Simulation summary

Task: estimate the PET-OMAD-S (machine-learned potential) result for Ba$_{5}$P$_{2}$Sb$_{2}$ (Cc, #9).
Answer: atomic volume 35.5 Å^3/atom

Q: What does PET-MAD-S 1.6 (machine-learned potential) give for Ag$_{3}$AsK$_{3}$P (R3m, #160)?
A: The atomic volume is 27.1 Å^3/atom.